Simulation summary

Formula; System; Functional; Remark; ΔG‡ at 25 °C (maximum rise in G from the reactants or any prior minimum) [kJ/mol]
reaction of the F⁻ ion with Si(SiH3)3-H (a cluster model of Si) in water that breaks the Si-H bond; 4 further explicit waters, etchant at 1 mol/L, an alternative to the lowest path found, direct path with no adduct; LC-ωPBE-D3(BJ)/SMD//B3LYP-D4; this method missed its lab check; 137.9